Formula & System & Method & Remark & Result \\
\hline
a free-standing (111) film of 8 cation layers cut from polar orthorhombic (Pca21) Hf0.5Zr0.5O2 & polar axis c, Hf and Zr in alternate planes, with 4 H2O taken up on each face per 45 Å² cell & LDA on r2SCAN+rVV10 geometries & not checked against measurements; some molecules are loosely bound and turn easily; sensitive to the arrangement of H & vacuum level at the polarization's positive face minus that at its negative face -4.06 eV \\
amorphous indium gallium zinc oxide with an atomic ratio of In:Ga:Zn = 10:1:1 & O atom (bonded to 4 In; 3.48 Å from the defect) at interstitial H (charge -1; as a hydroxyl; nearest metals In at 2.6 Å, In at 2.6 Å, In at 2.6 Å, In at 2.7 Å and In at 3.4 Å) & HSE06 on r2SCAN geometries & such values missed their lab check; a learned potential made the glass; it may ionize in a larger cell; metals trap two of the electrons, and in HSE06 such forms are almost never as stable as charge +1 & quadrupole coupling C_Q of ¹⁷O 2.31 MHz \\